r2SCAN+rVV10 run on RbSn2As2 (rubidium tin arsenide) (C2/m, monoclinic) finished: density = 5.36 g/cm³, energy above competing phases = 28 meV/atom, cohesive energy = 3.13 eV/atom, states at Fermi level = 0.16 per eV per atom